Simulation summary

crystal, system, functional, remark, ionization potential [eV]
Pt3S2Te2Se2, "2D sheet, +2% in-plane biaxial strain", DFT-r2SCAN, -, 5.6
InSiTe3, "2D sheet, +1.5% in-plane biaxial strain", TASK, -, 5.6
Sn4Se3Te, 2D sheet, HSEsol, -, 4.3
cadmium chloride, 2D sheet, DFT-PBEsol, -, 7.9
Sb4SSeTe4, "2D sheet, uniaxial strain ε_xx = +2%, x ∥ shortest lattice vector", DFT-r2SCAN, doubtful, 5.1
BiSb3SeTe5, "2D sheet, uniaxially strained in-plane by +1%, normal to a shortest lattice vector", DFT (LDA), doubtful, 5.3
CdGe5O6, 2D sheet, r2SCAN+rVV10, doubtful, 5.0
GST124, 2D sheet, DFT-r2SCAN, doubtful, 5.1
In2SeS, 2D sheet, DFT-r2SCAN, doubtful, 6.3
TiSn3Se8, "sheet, +0.75% uniaxial strain in its plane, at right angles to a shortest lattice vector", MS0, -, 6.0
MoSSe, 2D sheet, DFT-r2SCAN, doubtful, 6.2
ZnCl2, sheet, DFT-r2SCAN, -, 8.2
WMoS3Se, "2D sheet, uniaxially strained in-plane by +2%, normal to a shortest lattice vector", WC, doubtful, 5.9
antimony sulfide, 2D sheet, HSE06@PBE, -, 6.0
cadmium bromide, 2D sheet, HSE06@PBE, -, 8.0
ScGeBiTe4, "2D sheet, +0.75% in-plane biaxial strain", HSEsol, doubtful, 6.3